Computed values

| crystal | case | method | remark | initial-state indium 1s core-electron binding energy minus its mean value in the film without defects [eV] | initial-state In 1s core-level binding energy shift relative to the same atom in the defect-free structure [eV] |
|---|---|---|---|---|---|
| amorphous In-Ga-Zn oxide (In:Ga:Zn = 2:2:1) | In atom (bonded to 6 O; to 5 O without the defect; 3.31 Å from the defect) at interstitial H (charge -1; as H on metal; nearest metals In at 1.8 Å, In at 2.0 Å, Ga at 2.8 Å, In at 3.1 Å and Zn at 3.2 Å) | DFT-r2SCAN | not checked against measurements; a learned potential made the glass; usually not the lowest form at this charge; without the cell's charged background, about 0.2 eV higher per unit of positive charge; with the core hole its sign may differ | -0.37 | 0.17 |
| amorphous 2:1:2 indium-gallium-zinc oxide | In atom (bonded to 5 O; to 6 O without the defect; 2.54 Å from the defect) at an O vacancy (charge +2; the missing O was bonded to 3 In; nearest metals In at 2.5 Å, In at 2.5 Å, In at 2.5 Å, In at 3.3 Å and Zn at 3.4 Å) | DFT-r2SCAN | not checked against measurements; a learned potential made the glass; includes a lasting rearrangement of the glass; without the cell's charged background, about 0.2 eV higher per unit of positive charge; with the core hole its sign may differ | 0.14 | -0.10 |
| am-InGaZnO4 | In atom (with a share of the trapped electrons; neighbours O at 2.09, 2.20 and 2.22 Å; nearest metal Zn at 2.91 Å; 3.87 Å from the defect) at interstitial H (charge -1; as a hydroxyl; nearest metals Zn at 2.3 Å, Ga at 2.5 Å, Zn at 2.8 Å, Ga at 2.9 Å and Ga at 3.2 Å) | DFT-r2SCAN | not checked against measurements; a learned potential made the glass; it may ionize in a larger cell; metals trap two of the electrons, and in HSE06 such forms are almost never as stable as charge +1; includes a lasting rearrangement of the glass; without the cell's charged background, about 0.2 eV higher per unit of positive charge; with the core hole its sign may differ | 0.22 | -0.50 |
| a-InZnO (In:Zn = 5:1) | In atom (bonded to 6 O; to 5 O without the defect; 3.80 Å from the defect) at an O vacancy holding two H (charge 0; as two H on metals; the missing O was bonded to 3 In; nearest metals In at 2.0 Å, In at 2.1 Å, In at 2.3 Å, In at 2.8 Å and In at 3.3 Å) | DFT-r2SCAN | not checked against measurements; a learned potential made the glass; with the core hole its sign may differ | 0.27 | 0.02 |
| am-In2O3 | In atom (bonded to 5 O; 3.14 Å from the defect) at interstitial H (charge -1; as H on metal; nearest metals In at 1.9 Å, In at 2.0 Å, In at 2.9 Å, In at 3.1 Å and In at 3.1 Å) | DFT-r2SCAN | not checked against measurements; a learned potential made the glass; usually not the lowest form at this charge; without the cell's charged background, about 0.2 eV higher per unit of positive charge; with the core hole its sign may differ | 0.20 | 0.14 |
| amorphous 1:1:2 indium-gallium-zinc oxide | In atom (bonded to 6 O; 2.71 Å from the defect) at interstitial H (charge +1; as a hydroxyl; nearest metals Zn at 2.2 Å, Zn at 2.4 Å, Zn at 2.5 Å, Ga at 2.5 Å and In at 2.7 Å) | DFT-r2SCAN | not checked against measurements; a learned potential made the glass; without the cell's charged background, about 0.2 eV higher per unit of positive charge; with the core hole its sign may differ | 0.16 | 0.35 |
| amorphous 5:1:6 indium-gallium-zinc oxide | In atom (bonded to 6 O; to 5 O without the defect; 3.44 Å from the defect) at interstitial H (charge -1; as a hydroxyl; nearest metals Zn at 2.3 Å, Zn at 2.3 Å, Zn at 2.5 Å, In at 2.6 Å and Ga at 2.7 Å) | DFT-r2SCAN | not checked against measurements; a learned potential made the glass; it may ionize in a larger cell; metals trap two of the electrons, and in HSE06 such forms are almost never as stable as charge +1; includes a lasting rearrangement of the glass; without the cell's charged background, about 0.2 eV higher per unit of positive charge; with the core hole its sign may differ | -0.27 | -0.31 |
| a-InZnO (In:Zn = 1:3) | In atom (bonded to 6 O; to 5 O without the defect; 3.85 Å from the defect) at an O vacancy holding one H (charge +1; as H on metal; the missing O was bonded to 1 In and 3 Zn; nearest metals Zn at 1.9 Å, Zn at 2.0 Å, In at 2.3 Å, Zn at 2.4 Å and Zn at 3.1 Å) | DFT-r2SCAN | not checked against measurements; a learned potential made the glass; without the cell's charged background, about 0.2 eV higher per unit of positive charge; with the core hole its sign may differ | 0.19 | -0.03 |
| amorphous In-Zn oxide (In:Zn = 1:1) | In atom (bonded to 4 O and 1 H; to 5 O without the defect; 2.16 Å from the defect) at an O vacancy holding two H (charge +2; as one H on metal and a hydroxyl; the missing O was bonded to 4 In; nearest metals In at 1.9 Å, In at 2.2 Å, In at 2.3 Å, In at 2.3 Å and Zn at 3.5 Å) | DFT-r2SCAN | not checked against measurements; a learned potential made the glass; without the cell's charged background, about 0.2 eV higher per unit of positive charge; with the core hole its sign may differ | 0.45 | 0.34 |
| amorphous 3:1:2 indium-gallium-zinc oxide | In atom (bonded to 5 O and 1 H; to 5 O without the defect; 2.29 Å from the defect) at an O vacancy holding one H (charge +1; as H on metal; the missing O was bonded to 4 In; nearest metals In at 2.0 Å, In at 2.3 Å, In at 2.4 Å, In at 2.4 Å and In at 3.4 Å) | DFT-r2SCAN | not checked against measurements; a learned potential made the glass; the structure isn't a minimum in HSE06; includes a lasting rearrangement of the glass; without the cell's charged background, about 0.2 eV higher per unit of positive charge; with the core hole its sign may differ | 0.19 | -0.22 |
| amorphous 10:1:1 indium-gallium-zinc oxide | In atom (bonded to 5 O; 2.09 Å from the defect) at an O vacancy (charge +2; the missing O was bonded to 4 In; nearest metals In at 2.1 Å, In at 2.3 Å, In at 2.7 Å, In at 2.9 Å and In at 3.2 Å) | DFT-r2SCAN | not checked against measurements; a learned potential made the glass; without the cell's charged background, about 0.2 eV higher per unit of positive charge; with the core hole its sign may differ | 0.30 | 0.44 |
| amorphous 4:1:1 indium-gallium-zinc oxide | In atom (bonded to 6 O; 3.57 Å from the defect) at interstitial H (charge +1; as a hydroxyl; nearest metals In at 2.5 Å, In at 2.6 Å, In at 2.8 Å, Ga at 3.1 Å and In at 3.1 Å) | DFT-r2SCAN | not checked against measurements; a learned potential made the glass; without the cell's charged background, about 0.2 eV higher per unit of positive charge; with the core hole its sign may differ | -0.02 | 0.14 |